{"formula": "nickel monosilicide (NiSi)", "sg": "Pnma, No. 62", "case": "H hopping between interstitial positions, no tunneling, in the fastest direction, along [010], under 1 bar of H2, as if the solution stayed dilute and no compound formed", "xc": "r²SCAN + harmonic transition-state theory", "remark": "not checked against measurements", "log10 permeability in atoms/(m·s) at 100 °C": 1.3, "log10 permeability in atoms/(m·s) at 400 °C": 9.3, "log10 permeability in atoms/(m·s) at 800 °C": 13.1}
{"formula": "InGaZnO4 quenched into the amorphous state at 270 K ps⁻¹", "case": "O atom (bonded to 3 In and 1 Ga; 2.92 Å from the defect) at an O vacancy holding one H (charge +1; as H on metal; the missing O was bonded to 2 In, 1 Ga and 1 Zn; nearest metals Ga at 1.8 Å, In at 2.2 Å, In at 2.3 Å, Zn at 2.4 Å and In at 3.6 Å)", "xc": "HSE06 on r²SCAN geometries", "remark": "such values missed their lab check; a learned potential made the glass", "¹⁷O C_Q [MHz]": 2.00}
{"formula": "gaseous 2,4-dimethyl-1,3-pentadiene (Hdmpd)", "case": "C atom (bonded to 3 C; the higher in binding energy of 2 such), isolated molecule", "xc": "r²SCAN on r²SCAN+rVV10 geometries", "initial-state Bader charge of C (no core hole) [e]": -0.13, "C Bader charge (core-hole state, incl. hole charge) [e]": -1.19}
{"formula": "monoclinic HfO2", "sg": "P21/c", "case": "Os on Hf's site, net spin 0 μB at charge -2 and 1 μB at charge -3", "xc": "DFT (r2SCAN)", "remark": "a lower electronic state was found; one charge is never the lowest (negative U); one vibration describes it poorly; from an extrapolated curve; such values missed their lab check", "Huang–Rhys factor in charge state -3, starting from the geometry of charge state -2": 120}
{"formula": "a-SiCN:H with 39 at.% H (modeled as Si36N22C28H54)", "case": "one CH4 molecule, at one cell's lowest site, centred 2.81 Å from the nearest atom of the undisturbed glass, closest contact H to H 2.33 Å", "xc": "r²SCAN+rVV10", "remark": "not checked against measurements; the glass is a bond-switching model", "incorporation energy relative to the isolated gas species (negative if bound) [eV]": -0.32, "zero-point energy correction to the solution energy [eV]": 0.03}
{"formula": "clean TiN(100) surface", "case": "MoCl5 adsorbed on a full inhibitor layer of hexanethiol (bound by HexSH → C6H13S* + ½ H2; 5.6 per nm²), 1.78 nm² cell", "xc": "transition-state theory on r²SCAN+rVV10", "remark": "not checked against measurements; the adsorbed precursor is ionized, so this holds only at about one per cell; with estimated vibrations", "Arrhenius Ea for molecular desorption at 400 °C [eV]": 0.70, "log10(ν_des / s⁻¹) for desorption of the intact molecule at 400 °C": 16.8, "log10 k_des (k_des in s⁻¹) for desorption of the intact molecule at 250 °C": 10.1, "log10 k_des (k_des in s⁻¹) for desorption of the intact molecule at 400 °C": 11.6, "log10 k_des (k_des in s⁻¹) for desorption of the intact molecule at 550 °C": 12.6}
{"formula": "alpha-germanium(II) telluride", "sg": "R3m, No. 160", "case": "H atom occupying a Te lattice site", "xc": "DD-RSH-CAM", "remark": "a further charge may be stable; this method missed its lab check", "highest stable defect charge state [e]": 0.00, "lowest thermodynamically stable charge state [e]": -1}
{"formula": "CH3CH2CH2 on Mo(111)", "xc": "rev-vdW-DF2", "remark": "this method missed its lab check", "E_form using CH4 gas and H2 gas as references [eV]": 1.15}
{"formula": "diamond cubic Si", "sg": "Fd-3m", "case": "B on Si's site next to a vacancy of Si, net spin 1 μB at charge 0 and 2 μB at charge -1", "xc": "HISS", "remark": "the spin is unsure", "mass-weighted displacement ΔQ between charge states 0 and -1 [amu^½ Å]": 3.40, "largest atomic displacement between the 0 and -1 charge states [Å]": 0.28}
{"formula": "tetragonal (P42/nmc) ZrO2 with La on 12.5% of the cation sites and F on 6.25% of the anion sites", "case": "stress-free, one quasi-random Zr28La4O60F4 cell", "xc": "DFT (PBEsol)", "remark": "not checked against measurements; the tetragonal cell is distorted, and is tetragonal only on average", "shortest cell edge in the pseudocubic setting [Å]": 5.166, "intermediate pseudo-cubic cell parameter [Å]": 5.168, "longest pseudocubic lattice parameter [Å]": 5.231}
{"formula": "a free-standing (110) film of 6 cation layers cut from tetragonal (P42/nmc) ZrO2", "case": "indexed on a 3.6 × 3.6 × 5.2 Å cell, with 4 H2O taken up on each face per 26 Å² cell", "xc": "PBEsol on r²SCAN+rVV10 geometries", "remark": "the same calculation in r2SCAN+rVV10 missed its lab check", "surface formation energy (mean of both faces, relative to the crystal and free H2O at 0 K) [J m⁻²]": -1.16, "ΔE_ads per H2O vs. the bare slab (exothermic if negative) [eV]": -1.230}
{"formula": "bare AlN(10-10)", "case": "Cl atom (in Cl3Si; bonded to Si; one of 2 alike) of reacted SiCl4 (split into Cl3Si (on Al and N) and Cl (on Al)), coverage 1.08 per nm²", "xc": "r²SCAN ΔSCF on r²SCAN+rVV10 geometries", "remark": "not checked against measurements; other products may be lower", "Cl 2p3/2 binding energy shift relative to Cl bonded to Si in gas-phase SiCl4 [eV]": -1.80, "initial-state contribution to the chlorine 2p3/2 chemical shift from chlorine bonded to silicon in SiCl4 vapour [eV]": -0.54, "Cl 2p3/2 BE shift due to final-state effects, referenced to Cl bound to Si in SiCl4 vapor [eV]": -1.26}